Calculated properties

Bi₂AuSb(10-10) surface (space group R-3m), film thickness 7.4 Å | r²SCAN+D4+SOC | E_vac − EF: 4.30 eV
Zn₄Sc₂YMg(10-10) surface (space group R-3m), film thickness 4.1 Å | DFT (PBEsol) | E_vac − EF: 3.44 eV
NiTi₃, slab model of the (001) surface, about 8 Å thick, with copper in place of the outermost nickel | DFT (r2SCAN) | E_vac − EF: 4.00 eV
Sn₆Fe₄Y, slab model of the (001) surface, slab thickness of about 9 Å, indexed in the ordered cell, Sn atoms nearest the surface replaced with Si | DFT (PBEsol) | E_vac − EF: 4.93 eV